DFT results

| Crystal | Symmetry | System | Theory | Remark | Result |
|---|---|---|---|---|---|
| LiCa2LaTi4O12 | I4/mmm | - | PBE+U | doubtful | directionally averaged hole effective mass (harmonic mean) 2.012 m_0 |
| ordered Mg0.2Zn0.8O | #44 | uniaxial strain ε = -1.2% along [010] | r2SCAN | doubtful | directionally averaged hole effective mass (harmonic mean) 0.697 m_0 |
| SnSe | - | 2D sheet, strained -1% along both in-plane axes | PW91 | - | directionally averaged hole effective mass (harmonic mean) 0.117 m_0; strain energy 1.940 meV atom⁻¹; mean in-plane stress (σ_xx + σ_yy)/2 (negative in compression) -0.565 N/m |
| Sc2BiSbSe4Te2 | - | 2D sheet, strained +1% along both in-plane axes | WC | - | directionally averaged hole effective mass (harmonic mean) 0.400 m_0 |
| β-quartz SiO2 | - | +3% [0001] uniaxial strain, lateral dimensions fixed | PBE+D3(BJ) | doubtful | directionally averaged hole effective mass (harmonic mean) 2.498 m_0 |
| H4MgCdO4 | - | 2D sheet, strained +4% along both in-plane axes | PBEsol | doubtful | directionally averaged hole effective mass (harmonic mean) 1.131 m_0 |
| ordered Cd0.25Zn0.75Te | #8 | under biaxial strain of -1.5% in the (001) plane | GLLB-SC | - | directionally averaged hole effective mass (harmonic mean) 0.221 m_0 |
| Cr2O3 | R-3c | - | LDA | doubtful | directionally averaged hole effective mass (harmonic mean) 4.126 m_0 |
| MgSn5O6 | #99 | - | r2SCAN+D3(BJ) | - | directionally averaged hole effective mass (harmonic mean) 1.238 m_0 |
| YSc3Ga3N7 | I4mm | on the lattice of YSc3In3N7 | PBE | doubtful: a control may not isolate what it is meant to, or may not be quite as described | directionally averaged hole effective mass (harmonic mean) 0.369 m_0 |
| MnS | #36 | shear strain of +1.5% between the [100] and [010] directions | PBEsol | doubtful | directionally averaged hole effective mass (harmonic mean) 1.230 m_0 |
| K2Zn6O7 | #136 | (001) plane strained biaxially by -2.4%, remaining dimensions unchanged | PBEsol | doubtful | directionally averaged hole effective mass (harmonic mean) 1.125 m_0 |
| ordered CdS0.8Se0.2 | #160 | - | mBJ | - | directionally averaged hole effective mass (harmonic mean) 0.624 m_0 |
| ordered MoS1.5Se0.5 | #156 | - | GFN1-xTB (tight binding) | doubtful: it relaxed to a cell whose proportions differ from the given one's by over 8% | directionally averaged hole effective mass (harmonic mean) 1.215 m_0 |
| W3MoS5Se3 | #6 | - | GFN1-xTB (tight binding) | doubtful: it relaxed to a cell whose proportions differ from the given one's by over 8% | directionally averaged hole effective mass (harmonic mean) 0.771 m_0 |
| Ba3AsPO8 | R3m | +4.5% uniaxial strain along [0001], other dimensions held | PBE | doubtful | directionally averaged hole effective mass (harmonic mean) 3.170 m_0 |